Simulation summary

| Compound | Symmetry | System | Method | Remark | Result |
|---|---|---|---|---|---|
| elemental tantalum | Im-3m | under (001)[100] shear, all other stress components relaxed | DFT-r2SCAN | - | τ_true at shear strain γ = 1.4% 1.03 GPa; τ_true at shear strain γ = 3.5% 2.64 GPa; τ_true at shear strain γ = 7% 4.86 GPa; τ_true at shear strain γ = 10.5% 6.09 GPa; τ_true at shear strain γ = 14% 8.37 GPa; τ_true at shear strain γ = 17.5% 11.0 GPa |
| GaN (wurtzite), B content 16.7% of cation sites | - | (0001) film, +1% epitaxial strain, one Ga40B8N48 SQS supercell, single-domain state | DFT-r2SCAN | the same calculation in r2SCAN+rVV10 missed its lab check; linear only in small strains; functionals disagree widely | effective d33 of a film clamped by its substrate, along the film normal 0.02 pm/V |